We ran vdW-DF2 on IrNb2HfO8 (Cmmm) and found that its electronic density of states near the Fermi level (within about 0.4 eV) is 0.151 states/eV per atom.

When substitutional Hf on the La site in Zn2ScLa (P4/mmm) (1-in-8 replacement) is calculated with DFT-r2SCAN, the electronic density of states near the Fermi level (within about 0.4 eV) is 0.855 states/eV per atom.

We ran r2SCAN+rVV10 on cubic BaFeO3 (Pm-3m) and found that its electronic density of states near the Fermi level (within about 0.4 eV) is 0.160 states/eV per atom, its DOS spin polarization near EF is 36.30 % and its highest spin moment of any atom is 3.405 Bohr magnetons.

When Sc2CoAs (Amm2) is calculated with DFT-HSE06, the electronic density of states near the Fermi level (within about 0.4 eV) is 0.190 states/eV per atom.

When a neutral Ga-site vacancy in GaAg2Ba4 (R-3m) (28-atom host supercell) is calculated with rev-vdW-DF2, the electronic density of states near the Fermi level (within about 0.4 eV) is 0.860 states/eV per atom.

We ran DFT-HSE06 on Hf substituting for Y in Y2BiO2 (I4/mmm) (25% Hf) (remark: doubtful: the average over energy may be far from the value at the Fermi level itself, and can even change the other way) and found that its electronic density of states near the Fermi level (within about 0.4 eV) is 0.153 states/eV per atom.

We ran optB88-vdW on a neutral Pt-site vacancy in PtRh2LaB (P4/mmm) (30-atom host supercell) and found that its electronic density of states near the Fermi level (within about 0.4 eV) is 0.244 states/eV per atom.

When substitutional Nb on the Cr site in FeCrAs (P-62m) (1-in-9 replacement) is calculated with DFT-r2SCAN (remark: not the ground state; doubtful), the electronic density of states near the Fermi level (within about 0.4 eV) is 0.734 states/eV per atom, the DOS spin polarization near EF is 15.55 %, the net spin magnetization integrated over the cell is 28.8 Bohr magnetons and the highest spin moment of any atom is 2.925 Bohr magnetons.

When TiV3In2C2 (P3m1) is calculated with SCAN, the electronic density of states near the Fermi level (within about 0.4 eV) is 0.608 states/eV per atom.

We ran r2SCAN+rVV10 on neutral antisite Ru on the Ni sublattice in AlGaNiRu (Pmmm) (32-atom host supercell) and found that its electronic density of states near the Fermi level (within about 0.4 eV) is 0.239 states/eV per atom.

When Rh2NiSe6 (P-1) is calculated with DFT-PBEsol, the electronic density of states near the Fermi level (within about 0.4 eV) is 0.424 states/eV per atom.

When a neutral Ta-site vacancy (14-fold site) in CuRu4Ta3 (Pmmm) (32-atom host supercell) is calculated with BEEF-vdW, the electronic density of states near the Fermi level (within about 0.4 eV) is 0.538 states/eV per atom.

We ran DFT-PBEsol on neutral interstitial B in Al3Np (Pm-3m) (32-atom host supercell) (remark: not the ground state) and found that its electronic density of states near the Fermi level (within about 0.4 eV) is 1.612 states/eV per atom, its DOS spin polarization near EF is 66.47 %, its net spin magnetization integrated over the cell is 30.7 Bohr magnetons and its highest spin moment of any atom is 3.280 Bohr magnetons.

We ran r2SCAN+rVV10 on Mo substituting for Ge in Ni2Ge (P63/mmc) (25% Mo) and found that its electronic density of states near the Fermi level (within about 0.4 eV) is 0.701 states/eV per atom.

We ran DFT-PBEsol on PbAl7Ir4Ta4 (C2/m) (long dopant–dopant distance) and found that its electronic density of states near the Fermi level (within about 0.4 eV) is 0.370 states/eV per atom.

We ran DFT-HSE06 on a neutral Ag-site vacancy in Zn4AgBa2Ge3 (P-4m2) (40-atom host supercell) and found that its electronic density of states near the Fermi level (within about 0.4 eV) is 0.232 states/eV per atom.

We ran DFT-PBEsol on a neutral Ta-site vacancy (next to 12 Co, 2 Nb and 2 Ta) in Co8NbTa2Ti (Pmm2) (24-atom host supercell) and found that its electronic density of states near the Fermi level (within about 0.4 eV) is 1.414 states/eV per atom, its net spin magnetization integrated over the cell is 0.001 Bohr magnetons and its highest spin moment of any atom is 0.000 Bohr magnetons.

When substitutional W on the Nb site in Nb2Ta6CN3 (P2/m) (1-in-4 replacement) is calculated with rev-vdW-DF2, the electronic density of states near the Fermi level (within about 0.4 eV) is 0.410 states/eV per atom.

When substitutional Ge on the Tl site in Tl2PdNaF6 (I4/mmm) (1-in-6 replacement) is calculated with TM (remark: doubtful: the average over energy may be far from the value at the Fermi level itself, and can even change the other way), the electronic density of states near the Fermi level (within about 0.4 eV) is 0.219 states/eV per atom.

When neutral antisite Sc on the Al sublattice in L12 scandium trialuminide (32-atom host supercell) is calculated with DFT-r2SCAN, the electronic density of states near the Fermi level (within about 0.4 eV) is 0.353 states/eV per atom.

When Fe4GaGe3 (R3) is calculated with DFT-r2SCAN, the electronic density of states near the Fermi level (within about 0.4 eV) is 0.562 states/eV per atom, the DOS spin polarization near EF is -37.29 % and the highest spin moment of any atom is 2.228 Bohr magnetons.

When substitutional Br on the S site in PdAsS (P2_13) (1-in-8 replacement) is calculated with DFT-PBEsol, the electronic density of states near the Fermi level (within about 0.4 eV) is 0.401 states/eV per atom.

We ran DFT-PBEsol on Al9Pd2Ba (P6/mmm) and found that its electronic density of states near the Fermi level (within about 0.4 eV) is 0.361 states/eV per atom.

We ran DFT-r2SCAN on Sn2CuAg8 (C2/m) and found that its electronic density of states near the Fermi level (within about 0.4 eV) is 0.270 states/eV per atom.